Simulation summary

According to r2SCAN, Cd4HgSe5 in R3m has a volume per atom of 29 A^3/atom.